SrTa₂O₆ (strontium tantalum oxide) (C2/m, #12) was studied in DFT-r2SCAN, where its shortest distance from Ta to another atom equals 1.824 Å.
Within DFT-r2SCAN, Mg2TaN3 (C2/m) is found to have a shortest distance from Ta to another atom of 2.091 Å.